DFT results

[WC] In2Ga3AsSb4 (Imm2), (100) surface, 8.7 Å film: IP = 4.44 eV
[MGGAC] CaTi2WO8 (C2/m), (100) surface, 3.5 Å film: IP = 5.70 eV
[DFT (LDA)] Cs₂GeI₄ (I4/mmm, No. 139), (100) surface plane, 5.8 Å slab: IP = 4.94 eV
[hybrid DFT (HSE06)] Pb₃S₂Se₂Sn (P4/mmm, No. 123), (110) surface plane, 8.9 Å slab: IP = 4.47 eV
[HISS] CdHg₂Te₃ (Cc, No. 9), (010) surface plane, 13.8 Å slab: IP = 5.61 eV
[DFT-PBEsol] RbSb₂ (C2/m, No. 12), (110) surface plane, 8.0 Å slab: IP = 3.17 eV
[TASK] wolframite-type MgMoO₄, (110) surface plane, 3.6 Å slab: IP = 7.25 eV
[hybrid DFT (HSE06)] ordered Li₃As₀.₅Sb₀.₅ (P6̄m2, No. 187), (112̄0) surface plane, 6.7 Å slab: IP = 4.48 eV
[DFT (r2SCAN)] scheelite-type O₄ScV (I4₁/a, No. 88), (001) surface plane, 7.9 Å slab: IP = 8.14 eV
[hybrid DFT (HSE06)] CdNa₂STe (P3m1, No. 156), (112̄0) surface plane, 6.8 Å slab: IP = 5.31 eV
[hybrid DFT (HSE06)] AgF₆NiRb₂ (Fm3̄m, No. 225), (110) surface plane, 8.9 Å slab: IP = 6.55 eV
[AM05] Cd₃HgS₂Te₂ (P3m1, No. 156), (112̄0) surface plane, 4.4 Å slab: IP = 5.65 eV
[DFT-PBEsol] Cu2CrSe4, Al substituting for Cu in a sheet, 1 in 8: IP = 4.92 eV
[DFT (r2SCAN)] Cu2CdGeS4 (I-42m), (100) surface, 5.5 Å film: IP = 5.62 eV
[r²SCAN+SOC] AsCsZn (P6̄m2, No. 187), (112̄0) surface plane, 4.2 Å slab: IP = 3.04 eV
[r²SCAN+D3(BJ)] MgHgS2 (R-3m), (11-20) surface, 7.9 Å film: IP = 6.30 eV
[DFT (r2SCAN)] CdHg₂S₃ (Imm2, No. 44), (010) surface plane, 12.4 Å slab: IP = 6.05 eV
[HSE12] F₆GeK₂Mn (R3̄, No. 148), (101̄0) surface plane, 3.5 Å slab: IP = 6.47 eV
[DFT-PBEsol] barite-type ClO₄Tl, (001) surface plane, 11.2 Å slab: IP = 7.40 eV
[TPSS] KCl2 (C2/m), (010) surface, 10.8 Å film: IP = 5.64 eV
[DFT (LDA)] AlAs₂Ga₂P (Imm2, No. 44), (010) surface plane, 17.8 Å slab: IP = 5.34 eV
[DFT-PBEsol] La₂MgO₆V (R3̄, No. 148), (112̄0) surface plane, 5.5 Å slab: IP = 3.06 eV
[r²SCAN+D3(BJ)] Ga₂InSeTe₂ (Cm, No. 8), two-dimensional crystal, 2-layer-thick film: IP = 5.19 eV
[DFT (r2SCAN)] ordered InTe₀.₅S₀.₅, P_S defect in a sheet, 1/9 substitution (remark: doubtful): IP = 5.92 eV